Simulation summary

an O vacancy near the interface of amorphous Al2O3 on amorphous InGa3Zn2O8, 2.0 Å into the amorphous Al2O3 from interface 1 by r²SCAN (remark: one site in one model; shallow levels aren't counted; includes a wider rearrangement of the stack; a lower structure may be missing) => stable charge state q for any EF in the a-InGa3Zn2O8 gap 2 e